Computed values

## LiCe₂Ir₄Si₃ [P-4m2]
r2SCAN meta-GGA results
absolute value of the spin moment μ_S at the Ce site (SOC included): 0.68 μ_B
total spin magnetic moment with spin-orbit coupling: 1.67 μB per formula unit

## Pu2H4Se [R-3m]
r2SCAN meta-GGA results
absolute value of the spin moment μ_S at the Pu site (SOC included): 4.06 μ_B

## ScMgSb [P4/nmm]
r2SCAN meta-GGA results
absolute value of the spin moment μ_S at the Sc site (SOC included): 0.38 μ_B
total spin magnetic moment with spin-orbit coupling: 0.56 μB per formula unit

## NiTeO4 [Imma]
r²SCAN+U results
absolute value of the spin moment μ_S at the Ni site (SOC included): 1.69 μ_B

## Ti₈NiAu₃ [P4/mmm]
r2SCAN meta-GGA results
absolute value of the spin moment μ_S at the Ni site (SOC included): 0.30 μ_B

## Na₃Mn₂TaS₆ [C2/m]
r2SCAN meta-GGA results
absolute value of the spin moment μ_S at the Mn site (SOC included): 4.32 μ_B

## EuYbHg₂Bi₄ [I4mm]
r²SCAN+rVV10 results
absolute value of the spin moment μ_S at the Eu site (SOC included): 6.84 μ_B

## Sr₃CrTa₂O₉ [P-3m1]
r²SCAN+U results
absolute value of the spin moment μ_S at the Cr site (SOC included): 2.22 μ_B
total spin magnetic moment with spin-orbit coupling: 2.04 μB per formula unit

## Ni₂Rh₃Pt [C2/m]
r2SCAN meta-GGA results
absolute value of the spin moment μ_S at the Ni site (SOC included): 0.95 μ_B
absolute value of the spin moment μ_S at the Pt site (SOC included): 0.34 μ_B
total spin magnetic moment with spin-orbit coupling: 4.04 μB per formula unit

## KUSe₂Cl [P2₁/m]
r²SCAN+rVV10 results
absolute value of the spin moment μ_S at the U site (SOC included): 1.78 μ_B
total spin magnetic moment with spin-orbit coupling: 1.89 μB per formula unit

## EuIr₂ [Fd-3m]
r2SCAN meta-GGA results
absolute value of the spin moment μ_S at the Eu site (SOC included): 6.63 μ_B
absolute value of the spin moment μ_S at the Ir site (SOC included): 0.32 μ_B
total spin magnetic moment with spin-orbit coupling: 6.22 μB per formula unit

## AuAmBr₆ [C2/m]
r²SCAN+rVV10 results
absolute value of the spin moment μ_S at the Am site (SOC included): 5.57 μ_B

## TaVPd4 [C2/m]
r2SCAN meta-GGA results
absolute value of the spin moment μ_S at the V site (SOC included): 1.60 μ_B

## Hg₃MnS₄ [Pmn2₁]
r²SCAN+rVV10 results
absolute value of the spin moment μ_S at the Mn site (SOC included): 4.14 μ_B

## Sc₅NpN₆ [C2/m]
r2SCAN meta-GGA results
absolute value of the spin moment μ_S at the Np site (SOC included): 2.29 μ_B

## CsCrPuCl₆ [C2]
r²SCAN+U results
absolute value of the spin moment μ_S at the Cr site (SOC included): 3.46 μ_B
absolute value of the spin moment μ_S at the Pu site (SOC included): 4.53 μ_B

## FrNiNbO2F4 [C2]
r²SCAN+U results
absolute value of the spin moment μ_S at the Ni site (SOC included): 1.74 μ_B

## YAm₂O₆ [Immm]
r2SCAN meta-GGA results
absolute value of the spin moment μ_S at the Am site (SOC included): 4.32 μ_B
absolute value of the spin moment μ_S at the O site (SOC included): 0.15 μ_B
total spin magnetic moment with spin-orbit coupling: 8.69 μB per formula unit

## FrCoTiOF₅ [Imma]
r²SCAN+U results
absolute value of the spin moment μ_S at the Co site (SOC included): 2.63 μ_B

## Rb2VI5Br [Fmm2]
r²SCAN+U+rVV10 results
absolute value of the spin moment μ_S at the V site (SOC included): 1.73 μ_B

## CuSb₂F₁₂ [P-1]
r²SCAN+U+rVV10 results
absolute value of the spin moment μ_S at the Cu site (SOC included): 0.83 μ_B

## scheelite-type UGeO₄
r²SCAN+U results
absolute value of the spin moment μ_S at the U site (SOC included): 1.59 μ_B

## TlNiInBr₆ [P312]
r²SCAN+U+rVV10 results
absolute value of the spin moment μ_S at the Ni site (SOC included): 1.64 μ_B

## Ce₂USe₃S₃ [P-62m]
r2SCAN meta-GGA results
absolute value of the spin moment μ_S at the Ce site (SOC included): 0.54 μ_B
absolute value of the spin moment μ_S at the U site (SOC included): 1.31 μ_B
total spin magnetic moment with spin-orbit coupling: 1.93 μB per formula unit